Computed values

gas-phase reaction ScCp2(NCO) → ScCp2 + NCO by a collision-limit estimate on ωB97M-V//PBE0-D3(BJ) (remark: not checked against measurements) => log10 of an upper bound on the high-pressure rate constant in s⁻¹ (200 °C) -34.2, log10 of an upper bound on the high-pressure rate constant in s⁻¹ (300 °C) -25.0, log10 of an upper bound on the high-pressure rate constant in s⁻¹ (400 °C) -18.5
the gas-phase reaction BH2(vinyl) → BH2 + vinyl by a collision-limit estimate on CCSD(T)//PBE0-D3(BJ) (remark: not checked against measurements) => log10 of an upper bound on the high-pressure rate constant in s⁻¹ (200 °C) -34.9, log10 of an upper bound on the high-pressure rate constant in s⁻¹ (300 °C) -25.6, log10 of an upper bound on the high-pressure rate constant in s⁻¹ (400 °C) -19.0
gas-phase reaction AlMe3 → AlMe2 + Me by a collision-limit estimate on CCSD(T)//PBE0-D3(BJ) (remark: not checked against measurements) => log10 of an upper bound on the high-pressure rate constant in s⁻¹ (200 °C) -20.0, log10 of an upper bound on the high-pressure rate constant in s⁻¹ (300 °C) -13.3, log10 of an upper bound on the high-pressure rate constant in s⁻¹ (400 °C) -8.7
gas-phase reaction Ti(NEtMe)4 → Ti(NEtMe)3 + NEtMe by a collision-limit estimate on ωB97M-V//PBE0-D3(BJ) (remark: not checked against measurements) => log10 of an upper bound on the high-pressure rate constant in s⁻¹ (200 °C) -14.1, log10 of an upper bound on the high-pressure rate constant in s⁻¹ (300 °C) -8.1, log10 of an upper bound on the high-pressure rate constant in s⁻¹ (400 °C) -3.8
the gas-phase reaction Zr(nPr)Cl3 → ZrCl3 + nPr by a collision-limit estimate on PBE0-D3(BJ) (remark: not checked against measurements) => log10 of an upper bound on the high-pressure rate constant in s⁻¹ (200 °C) -10.8, log10 of an upper bound on the high-pressure rate constant in s⁻¹ (300 °C) -5.6, log10 of an upper bound on the high-pressure rate constant in s⁻¹ (400 °C) -1.9
the gas-phase reaction MoF2(OH)3 → MoF(OH)3 + F by a collision-limit estimate on CCSD(T)//PBE0-D3(BJ) (remark: not checked against measurements) => log10 of an upper bound on the high-pressure rate constant in s⁻¹ (200 °C) -30.3, log10 of an upper bound on the high-pressure rate constant in s⁻¹ (300 °C) -22.0, log10 of an upper bound on the high-pressure rate constant in s⁻¹ (400 °C) -16.2
gas-phase reaction [InCl2(OAc)]2 → 2 InCl2(OAc) by a collision-limit estimate on ωB97M-V//PBE0-D3(BJ) (remark: not checked against measurements) => log10 of an upper bound on the high-pressure rate constant in s⁻¹ (200 °C) 7.4, log10 of an upper bound on the high-pressure rate constant in s⁻¹ (300 °C) 9.5, log10 of an upper bound on the high-pressure rate constant in s⁻¹ (400 °C) 10.9
the gas-phase reaction Ga(EtCp) → Ga + EtCp by a collision-limit estimate on ωB97M(2)//PBE0-D3(BJ) (remark: not checked against measurements) => log10 of an upper bound on the high-pressure rate constant in s⁻¹ (200 °C) -22.1, log10 of an upper bound on the high-pressure rate constant in s⁻¹ (300 °C) -15.3, log10 of an upper bound on the high-pressure rate constant in s⁻¹ (400 °C) -10.5
gas-phase reaction FeCpCl(CO)2 → FeCpCl(CO) + CO by a collision-limit estimate on ωB97M(2)//PBE0-D3(BJ) (remark: not checked against measurements; far from the other functionals; a ground state's spin is unsure) => log10 of an upper bound on the high-pressure rate constant in s⁻¹ (200 °C) -5.5, log10 of an upper bound on the high-pressure rate constant in s⁻¹ (300 °C) -1.3, log10 of an upper bound on the high-pressure rate constant in s⁻¹ (400 °C) 1.8
the gas-phase reaction InEtCl2 → InEtCl + Cl by a collision-limit estimate on ωB97M-V//PBE0-D3(BJ) (remark: not checked against measurements) => log10 of an upper bound on the high-pressure rate constant in s⁻¹ (200 °C) -25.1, log10 of an upper bound on the high-pressure rate constant in s⁻¹ (300 °C) -17.6, log10 of an upper bound on the high-pressure rate constant in s⁻¹ (400 °C) -12.4
gas-phase reaction Ti(MeCp)(NEtMe)3 → Ti(MeCp)(NEtMe)2 + NEtMe by a collision-limit estimate on r²SCAN-D4//PBE0-D3(BJ) (remark: not checked against measurements) => log10 of an upper bound on the high-pressure rate constant in s⁻¹ (200 °C) -8.6, log10 of an upper bound on the high-pressure rate constant in s⁻¹ (300 °C) -3.4, log10 of an upper bound on the high-pressure rate constant in s⁻¹ (400 °C) 0.2
gas-phase reaction GeMe3(NEt2) → GeMe3 + NEt2 by a collision-limit estimate on ωB97M(2)//PBE0-D3(BJ) (remark: not checked against measurements) => log10 of an upper bound on the high-pressure rate constant in s⁻¹ (200 °C) -15.6, log10 of an upper bound on the high-pressure rate constant in s⁻¹ (300 °C) -9.4, log10 of an upper bound on the high-pressure rate constant in s⁻¹ (400 °C) -5.1
gas-phase reaction SnMe3(OiPr) → SnMe3 + OiPr by a collision-limit estimate on CCSD(T)//PBE0-D3(BJ) (remark: not checked against measurements) => log10 of an upper bound on the high-pressure rate constant in s⁻¹ (200 °C) -20.5, log10 of an upper bound on the high-pressure rate constant in s⁻¹ (300 °C) -13.6, log10 of an upper bound on the high-pressure rate constant in s⁻¹ (400 °C) -8.7
gas-phase reaction SiMe3(OH) → SiMe3 + OH by a collision-limit estimate on CCSD(T)//PBE0-D3(BJ) (remark: not checked against measurements) => log10 of an upper bound on the high-pressure rate constant in s⁻¹ (200 °C) -42.3, log10 of an upper bound on the high-pressure rate constant in s⁻¹ (300 °C) -31.9, log10 of an upper bound on the high-pressure rate constant in s⁻¹ (400 °C) -24.5
gas-phase reaction NbCl4(SMe) → NbCl4 + SMe by a collision-limit estimate on r²SCAN-D4//PBE0-D3(BJ) (remark: not checked against measurements) => log10 of an upper bound on the high-pressure rate constant in s⁻¹ (200 °C) -4.8, log10 of an upper bound on the high-pressure rate constant in s⁻¹ (300 °C) -0.7, log10 of an upper bound on the high-pressure rate constant in s⁻¹ (400 °C) 2.2
gas-phase reaction Os(PF3)4 → Os(PF3)3 + PF3 by a collision-limit estimate on ωB97M-V//PBE0-D3(BJ) (remark: not checked against measurements; a ground state's spin is unsure) => log10 of an upper bound on the high-pressure rate constant in s⁻¹ (200 °C) -4.4, log10 of an upper bound on the high-pressure rate constant in s⁻¹ (300 °C) -0.2, log10 of an upper bound on the high-pressure rate constant in s⁻¹ (400 °C) 2.8
gas-phase reaction SnMe3(SiH3) → SnMe2(SiH3) + Me by a collision-limit estimate on ωB97M(2)//PBE0-D3(BJ) (remark: not checked against measurements) => log10 of an upper bound on the high-pressure rate constant in s⁻¹ (200 °C) -13.3, log10 of an upper bound on the high-pressure rate constant in s⁻¹ (300 °C) -7.7, log10 of an upper bound on the high-pressure rate constant in s⁻¹ (400 °C) -3.8
gas-phase reaction Li(C5Me5) → Li + C5Me5 by a collision-limit estimate on ωB97M-V//PBE0-D3(BJ) (remark: not checked against measurements) => log10 of an upper bound on the high-pressure rate constant in s⁻¹ (200 °C) -16.1, log10 of an upper bound on the high-pressure rate constant in s⁻¹ (300 °C) -10.1, log10 of an upper bound on the high-pressure rate constant in s⁻¹ (400 °C) -5.9
gas-phase reaction TiCl3(OiPr) → TiCl2(OiPr) + Cl by a collision-limit estimate on PBE0-D3(BJ) (remark: not checked against measurements) => log10 of an upper bound on the high-pressure rate constant in s⁻¹ (200 °C) -25.2, log10 of an upper bound on the high-pressure rate constant in s⁻¹ (300 °C) -17.8, log10 of an upper bound on the high-pressure rate constant in s⁻¹ (400 °C) -12.5
gas-phase reaction Ta(OMe)5 → Ta(OMe)4 + OMe by a collision-limit estimate on CCSD(T)//PBE0-D3(BJ) (remark: not checked against measurements) => log10 of an upper bound on the high-pressure rate constant in s⁻¹ (200 °C) -28.9, log10 of an upper bound on the high-pressure rate constant in s⁻¹ (300 °C) -20.5, log10 of an upper bound on the high-pressure rate constant in s⁻¹ (400 °C) -14.6
the gas-phase reaction AlMe(NH2)2 → Al(NH2)2 + Me by a collision-limit estimate on CCSD(T)//PBE0-D3(BJ) (remark: not checked against measurements) => log10 of an upper bound on the high-pressure rate constant in s⁻¹ (200 °C) -20.9, log10 of an upper bound on the high-pressure rate constant in s⁻¹ (300 °C) -14.1, log10 of an upper bound on the high-pressure rate constant in s⁻¹ (400 °C) -9.3
gas-phase reaction Zr(OMe)3(OSiMe3) → Zr(OMe)3 + OSiMe3 by a collision-limit estimate on r²SCAN-D4//PBE0-D3(BJ) (remark: not checked against measurements) => log10 of an upper bound on the high-pressure rate constant in s⁻¹ (200 °C) -37.6, log10 of an upper bound on the high-pressure rate constant in s⁻¹ (300 °C) -27.4, log10 of an upper bound on the high-pressure rate constant in s⁻¹ (400 °C) -20.2
the gas-phase reaction HfEt(OMe)3 → Hf(OMe)3 + Et by a collision-limit estimate on PBE0-D3(BJ) (remark: not checked against measurements) => log10 of an upper bound on the high-pressure rate constant in s⁻¹ (200 °C) -10.3, log10 of an upper bound on the high-pressure rate constant in s⁻¹ (300 °C) -4.8, log10 of an upper bound on the high-pressure rate constant in s⁻¹ (400 °C) -0.9
the gas-phase reaction InH3(NHMe2) → InH3 + HNMe2 by a collision-limit estimate on CCSD(T)//PBE0-D3(BJ) (remark: not checked against measurements) => log10 of an upper bound on the high-pressure rate constant in s⁻¹ (200 °C) 6.9, log10 of an upper bound on the high-pressure rate constant in s⁻¹ (300 °C) 8.6, log10 of an upper bound on the high-pressure rate constant in s⁻¹ (400 °C) 9.8